Computed values

PET-OMat-S (machine-learned potential) predicts that manganese replacing iron in cubic TaVFe₄ in F4̄3m (substitution level 1/16) has a substitution energy of -0.04 eV.